| formula | symmetry | case | functional | remark | ¹⁷O A-tensor eigenvalue of smallest magnitude [MHz] | ¹⁷O A-tensor eigenvalue of intermediate magnitude [MHz] | largest-magnitude principal value of the ¹⁷O hyperfine tensor [MHz] | core correction A1c to the ¹⁷O Fermi-contact hyperfine coupling [MHz] |
|---|---|---|---|---|---|---|---|---|
| alpha-Al2O3 | R-3c | Cl on O's site next to Hf on Al's site, charge +1, spin 1/2, about C1 symmetry, nucleus: O with 3 Al at 1.81 to 1.96 Å and 1 Hf at 2.01 Å, 2.01 Å from the atom with the most spin | HSE | - | 7.44 | 8.14 | -11.7 | 3.34 |
| monoclinic HfO2 | #14 | F incorporated on the O sublattice adjacent to Nb incorporated on the Hf sublattice, charge -1, spin 1/2, on the O site with 3 Hf at a mean 2.08 Å, about C1 symmetry, nucleus: O with 3 Hf at 2.12 to 2.20 Å and 1 Nb at 2.28 Å, 2.28 Å from the atom with the most spin | HSE | this charge is never the stable one | -4.59 | 4.78 | 6.78 | 1.75 |
| low quartz (SiO2) | - | Al incorporated on the Si sublattice adjacent to interstitial K, charge +1, spin 1/2, about C1 symmetry, nucleus: O with 2 Si at 1.61 to 1.63 Å, 4.84 Å from the atom with the most spin | HSE | HSE06, which gave the structure, may spread the hole too far | -4.03 | -4.19 | -11.9 | 1.95 |